At the HSE03 level, AuRuNb6 (Pm-3) shows a Poisson's ratio (Hill) of 0.314, an isotropic aggregate V_P of 5.734 km/s, an aggregate shear-wave velocity V_S of 2.988 km/s and a Debye temperature Θ_D from the average sound velocity of 385.9 K.
According to HSE06+D3(BJ), SbS2 (C2/m) has a lowest q = 0 optical phonon frequency ν_opt (minus sign if imaginary) of 45.79 cm-1.
According to HSE, Nb2Pd (I4/mcm) (-1.6% biaxial strain in the (001) plane) has a near-Fermi-level density of states (DOS, window half-width ≈ 0.2 eV) of 0.855 states/eV per atom, an energy relative to the unstrained structure of 10.97 meV/atom and a mean in-plane stress σ_∥ (positive = tensile) of -6.539 GPa.
According to r²SCAN, Al3MoSc4 (I4/mmm) has a lattice constant a of 4.769 angstrom, a lattice parameter c of 13.43 angstrom, a crystallographic density D_x of 3.880 g/cm^3 and an avg. NN distance r_NN of 2.886 angstrom.
According to vdW-DF2, SnHfSe4 (P2/m) has a near-Fermi-level density of states (DOS, window half-width ≈ 0.2 eV) of 0.359 states/eV per atom.
According to CHGNet 0.3.0 (machine-learned potential), MgHf2Rh (P4mm) (at 6 GPa) (remark: without LO-TO splitting) has an ω_max(Γ) of 257 cm-1.
At the rVV10 level, 3R-NbS2 (+1% equibiaxial strain in (0001)) shows a lowest q = 0 optical phonon frequency ν_opt (minus sign if imaginary) of 198.0 cm-1.
At the HSE level, AlBAs2 (P-4m2) shows a calculated E_gap of 1.3 eV.
At the r²SCAN level, FeSi (Pm-3m) (+2% biaxial strain in the (110) plane, other dimensions held) shows a lowest q = 0 optical phonon frequency ν_opt (minus sign if imaginary) of 280.6 cm-1.
At the WC level, W3TiCN3 (P-6m2) (remark: doubtful: it includes the strain energy of another functional's geometry) shows a formation energy of -0.8 eV per atom.
At the HSE12s level, Au2La4O (I4/mmm) shows a calculated E_gap of 0.0 eV.
According to GGA-PBEsol, AlGaPt2Zr2 (P-6m2) has a near-Fermi-level density of states (DOS, window half-width ≈ 0.2 eV) of 0.535 states/eV per atom, a ħω_p (directional average) of 5.582 eV, a Drude plasma frequency for light polarized in the basal plane of 3.751 eV, a Drude plasma energy ħω_p along the c axis of 8.084 eV, a direction-averaged resistivity scaling figure of merit (ρ_0λ) of 9.721 10⁻¹⁶ Ω m² and a basal-plane ρλ of 20.53 10⁻¹⁶ Ω m².
According to r²SCAN, MoSrF6 (I4/m) (-2% strain applied along the [110] axis) (remark: doubtful: the cells may differ in a second way, such as a distortion that only some of them made, so their differences needn't come from the stated change; without LO-TO splitting) has an ω_max(Γ) of 641 cm-1.
According to HSEsol, NiO (Cmcm) has a calculated E_gap of 3.2 eV. In experiments on NiO (rock-salt), the band gap is 4.0 eV (approximate).
According to DFT-LDA, GaAu2AlBa (I-4m2) has a near-Fermi-level density of states (DOS, window half-width ≈ 0.2 eV) of 0.582 states/eV per atom.
According to r2SCAN+D3(BJ), Nb3SeTe8 (C2/m) has a crystallographic density D_x of 6.867 g/cm^3, an avg. NN distance r_NN of 2.766 angstrom, a lattice constant a of 12.98 angstrom, a b-axis lattice constant of 7.853 angstrom, a lattice parameter c of 6.543 angstrom and an angle between the a and c axes of the conventional cell of 91.44 °.
At the PET-OMat-S (machine-learned potential) level, Pb4SSe2Te (P2/m) (-1.6% equibiaxial strain in (001)) shows a lowest q = 0 optical phonon frequency ν_opt (minus sign if imaginary) of -49.65 cm-1.
According to rev-vdW-DF2, AgRh2Zr (P4/mmm) (remark: without LO-TO splitting) has an ω_max(Γ) of 207 cm-1.
At the GGA-PBEsol level, In2HgCu2Se5 (Cm) shows a V/N of 25 A^3/atom.
According to GFN1-xTB (tight binding), Al4PAs2Sb (I-4) (remark: without LO-TO splitting) has an ω_max(Γ) of 401 cm-1.
At the SG4 level, LaY2Rh3C6 (C2) (remark: doubtful: it includes the strain energy of another functional's geometry) shows a mixing energy relative to YRhC2 and LaRhC2 in the Amm2 structure of 16.39 meV/atom.
At the DFT-LDA level, Zr2Hf2O (P-3m1) shows a near-Fermi-level density of states (DOS, window half-width ≈ 0.2 eV) of 0.838 states/eV per atom.
At the PBEsol+SOC level, Ti3Cu4 (I4/mmm) shows a magnetization M of 0.0 μ_B/atom.
At the PET-OMat-S+D3(BJ) (machine-learned potential) level, AgYS2 (C2) shows a lowest q = 0 optical phonon frequency ν_opt (minus sign if imaginary) of 51.48 cm-1, a direction-averaged lattice contribution to the thermal conductivity at 300 K of 1.750 W/m·K and an average lattice thermal conductivity of the isotopically pure crystal at 300 K of 1.753 W/m·K.
At the DFT-LDA level, Mo3P (Pm-3n) shows a formation energy of -0.2 eV per atom.
At the DFT-LDA level, SnHgCdGeAs4 (I-4) shows a V/N of 26 A^3/atom.
At the DFT-LDA level, Al4InP4Sb (R3m) (-1.5% strain applied along the [11-20] axis) (remark: doubtful: the gap is so narrow that the bands may be crossed or inverted) shows a calculated E_gap of 0.0 eV.
According to TASK, Zn4Se3Te (Cm) has a hole eff. mass (directional harmonic avg.) of 0.385 m_0.
At the HLE17 level, PbPtSe (Pca2_1) shows a near-Fermi-level density of states (DOS, window half-width ≈ 0.4 eV) of 0.296 states/eV per atom.
According to GGA-PBEsol, AlSc3N4 (Pm-3m) (at 8 gigapascals) has a calculated E_gap of 0.2 eV.
According to DFT-LDA, V3Al (P4/mmm) has a near-Fermi-level density of states (DOS, window half-width ≈ 0.2 eV) of 0.767 states/eV per atom and a mean magnitude of the group velocity on the Fermi surface of 2.752 10⁵ m/s.
At the WC level, ZrLiRbF6 (P312) shows a V/N of 18 A^3/atom.